Task: estimate the transition-state theory on r2SCAN-D4//PBE0-D3(BJ) result for the gas-phase reaction Nb(OMe)5 → NbH(OMe)4 + HCHO (remark: not checked against measurements; the saddle lies below the separated products).
Answer: log10 of the high-pressure-limit rate constant in s⁻¹ at 200 °C -8.8, log10 of the high-pressure-limit rate constant in s⁻¹ at 300 °C -4.9 and log10 of the high-pressure-limit rate constant in s⁻¹ at 400 °C -2.2

Q: What does r2SCAN+rVV10//rev-vdW-DF2 give for CH2C(O)O adsorbed on Ru(10-15) (remark: the same calculation in rev-vdW-DF2 missed its lab check)?
A: The ΔE_f (vs. CH4(g), H2O(g), H2(g)) is 1.22 eV.

Task: estimate the HSE06 on r2SCAN geometries result for Co migration by the vacancy mechanism in TiAlN2 (space group I41/amd) (an ordered alloy, on N's site, paired with a vacancy of N) (remark: not checked against measurements; a lower path may be missing; a hybrid on so coarse a k-mesh is unreliable in a metal; activation energies built on it missed their lab check).
Answer: activation energy for migration in three dimensions 3.74 eV

Q: What does LAK on r2SCAN geometries give for an In atom (bonded to 5 O at 2.09 to 2.21 Å) in amorphous InGaZnO4 with a low mass density of 4.75 g cm⁻³ (quenched, defect-free, sample ID 3) (remark: such values missed their lab check, which had only other elements; a learned potential made the glass)?
A: The ¹¹⁵In quadrupolar coupling constant C_Q is 168 MHz.